Calculated properties

* Co1 Hf1 Os1 Zr1 [F-43m, cubic]: r2SCAN meta-GGA Debye temperature from elastic wave velocities 336.7 K
* C₂H₈AtN [C2/m, monoclinic]: PET-MAD-S 1.6+D3(BJ) (machine-learned potential) (remark: doubtful: it relaxed to a cell whose proportions differ from the given one's by over 8%) B_0 9 GPa
* Cu1 Ge2 Mn5 [Amm2, orthorhombic], -3% [010] uniaxial strain, lateral dimensions fixed: HSE06 hybrid DFT theoretical E_gap 0.00 eV
* niobium monoselenide [P-6m2, hexagonal]: SCAN average volume per atom 17.9 Å3/atom
* Mo15 Se19 Sn2 [R-3c, rhombohedral], -2% equibiaxial strain in (0001): r2SCAN meta-GGA lowest Γ-point phonon frequency excluding acoustic modes (imaginary reported as negative) -28.61 cm^-1
* Ge4 Ni4 Y3 [Immm, orthorhombic]: r2SCAN meta-GGA Debye temperature from elastic wave velocities 427.8 K
* Ca1 O8 P2 Ti1 [C2/m, monoclinic]: r2SCAN meta-GGA (remark: doubtful) average electron effective mass 2.57 m_0
* Co1 Cu2 Mo1 [P4/mmm, tetragonal]: r2SCAN meta-GGA (remark: doubtful: it relaxed to a cell whose proportions differ from the given one's by over 8%) average volume per atom 12.7 Å3/atom
* Hf3 Pd1 Sb2 Zr3 [P-62m, hexagonal], +3% equibiaxial strain in (0001): PBEsol+DMFT largest long-lived d-shell local moment in the paramagnetic state 0.028 Bohr magnetons, largest instantaneous d-shell magnetic moment 0.886 Bohr magnetons, quasiparticle mass renormalization 1.002
* Cl1 Nd1 O4 Sb2 [P4/mmm, tetragonal]: DFT (PBEsol) average volume per atom 15.7 Å3/atom
* Ca1 Li4 Sb2 [R-3m, rhombohedral]: DFT (PBEsol) E_form -0.78 eV atom⁻¹
* SrAl2ZrO6 [R32]: mTASK average electron effective mass 1.42 m_0
* O8 Pb2 Zr3 [C2/m, monoclinic]: r2SCAN meta-GGA theoretical minimum direct band gap 3.689 eV
* ordered Hg₀.₆Zn₀.₄S [Cm, monoclinic], constrained to the Hg₃Zn₂Se₅ lattice: EV93 theoretical minimum direct band gap 0.532 eV
* ordered Sr₀.₅Ca₀.₅Te₂ [P4/nbm, tetragonal], uniaxial strain ε = +1.6% along [110]: HSE06 hybrid DFT average volume per atom 33.5 Å3/atom
* VW3Se8 [Imm2]: WC theoretical E_gap 0.00 eV
* In3 Pd4 [R-3, rhombohedral]: r2SCAN meta-GGA B_0 128 GPa
* Ba2SrRu3O9 [R-3m], at 6 GPa: rSCAN DOS near E_F (about ±0.4 eV) 0.579 states/eV per atom
* Ru2CoNiAl4 [Immm]: r2SCAN meta-GGA DOS near E_F (about ±0.4 eV) 0.331 states/eV per atom, energy relative to the P4/mmm ordering with 100% unlike pairs 5.615 meV/atom
* La2YO2 [I4/mmm]: DFT-LDA DOS near E_F (about ±0.2 eV) 1.629 states/eV per atom
* As1 Bi1 Ca2 O1 Sr2 [I4mm, tetragonal], under biaxial strain of +3% in the (110) plane, other dimensions fixed: r2SCAN meta-GGA (remark: doubtful) optical constant k at λ = 589 nm 0.312
* ZnPd3 [P63/mmc]: DFT (PBEsol) average volume per atom 14.3 Å3/atom
* Ag2 Cu7 [P-31m, trigonal]: r²SCAN-L theoretical E_gap 0.00 eV
* Br3 Rb2 Tl1 [Immm, orthorhombic], constrained to the K₂TlBr₃ lattice: HSE06 hybrid DFT theoretical minimum direct band gap 4.502 eV